Calculated properties

## Sn$_3$Se$_4$S$_2$ (space group P-1), free-standing 2D crystal, 1 monolayer
r²SCAN+D3(BJ) results
cleaving energy: 0.3 J/m^2

## Sn$_3$SiGe$_4$ (space group P3m1), V$_\text{Sn}^{×}$ center (site 3 of 3), 32-atom host supercell
r²SCAN+rVV10 results
electronic density of states near the Fermi level (within about 0.4 eV): 0.252 states/eV per atom

## In2GaN3 (space group Cmc21)
PBE results
remark: doubtful: the gap is so narrow that the bands may be crossed or inverted
calculated E$_g$: 0.1 eV

## monoclinic HfO$_2$, V$_\text{O}^{×}$ center (3-fold site), in the hafnium-rich limit, using a cell of 24 atoms
AM05 results
remark: doubtful: it includes the strain energy of another functional's geometry
defect formation enthalpy ΔH$_f$: 1.3 eV

## (100) LaCuOSe surface (space group P4/nmm), film thickness 8.0 Å
HSE03 results
EA: 1.9 eV

## CSi$_3$ (space group P3m1)
PBEsol results
cell length a: 3.373 Å
lattice parameter c: 5.905 Å
crystallographic density D$_x$: 2.748 g cm⁻³
mean NN distance: 2.023 Å
separation of the closest pair of atoms: 1.916 Å

## BeZnO$_2$ (space group P3m1)
PBE results
V/N: 10 Å3/atom

## In$_4$GaAlN$_6$ (space group P3m1), V$_\text{In}^{×}$ center (site 3 of 4), 36-atom host supercell
LDA results
remark: doubtful: the moment doesn't fit the electron count, so bands are partly filled on this k-mesh
calculated energy separation between the highest filled and lowest empty states: 0.000 eV

## α-Ti (space group P6$_3$/mmc)
PW91 results
electronic density of states near the Fermi level (within about 0.2 eV): 1.051 states/eV per atom
average electron speed at the Fermi level: 2.790 10⁵ m/s

## (111) PbF$_2$ surface (space group Fm-3m), film thickness 13.8 Å
TPSS results
ionization energy: 6.6 eV

## Pb$_3$Sn$_2$S$_3$Se$_2$ (space group Cm), V$_\text{Pb}^{×}$ center (site 2 of 3), 30-atom host supercell
PBEsol results
calculated energy separation between the highest filled and lowest empty states: 0.000 eV

## (110) rocksalt TiN surface (space group Fm-3m), film thickness 13.4 Å
r²SCAN results
electronic density of states near the Fermi level (within about 0.2 eV): 0.411 states/eV per atom